crystal & symmetry & theory & result \\
\hline
Pd$_5$SiP & P4/mmm, no. 123 & GGA-PBEsol & elastic constant C$_{33}$ 279.2 GPa; elastic constant C$_{44}$ 58.11 GPa; Voigt-Reuss-Hill Poisson ratio ν$_{VRH}$ 0.369; v$_L$ (polycrystal) 5.322 km s⁻¹; S-wave velocity of the polycrystalline material 2.422 km s⁻¹; Debye temperature Θ$_D$ from the average sound velocity 335.3 K \\
barium tin lead oxide (Ba$_3$Sn$_2$PbO$_9$) & P$\bar{3}$m1, no. 164 & GGA-PBEsol & elastic constant C$_{33}$ 243.2 GPa; elastic constant C$_{44}$ 88.62 GPa; highest Γ-point phonon frequency of the simulation cell 725.2 1/cm; Voigt-Reuss-Hill Poisson ratio ν$_{VRH}$ 0.244; v$_L$ (polycrystal) 5.739 km s⁻¹; S-wave velocity of the polycrystalline material 3.340 km s⁻¹ \\
zinc tungsten nitride (ZnWN$_2$) & P6$_3$/mmc, no. 194 & GGA-PBEsol & elastic constant C$_{33}$ 488.0 GPa; elastic constant C$_{44}$ 58.21 GPa; Voigt-Reuss-Hill Poisson ratio ν$_{VRH}$ 0.320; v$_L$ (polycrystal) 6.146 km s⁻¹; S-wave velocity of the polycrystalline material 3.159 km s⁻¹; Debye temperature Θ$_D$ from the average sound velocity 493.1 K \\
titanium aluminum antimonide (Ti$_2$AlSb$_3$) & P$\bar{4}$m2, no. 115 & GGA-PBEsol & elastic constant C$_{33}$ 198.0 GPa; elastic constant C$_{44}$ 71.41 GPa; direction-averaged Drude plasma frequency 3.349 eV; basal-plane Drude plasma energy ħω_p 3.943 eV; intraband plasma frequency ω$_p$ (E ∥ c) 1.594 eV; (ρλ)_avg over directions 20.52 10⁻¹⁶ Ω m² \\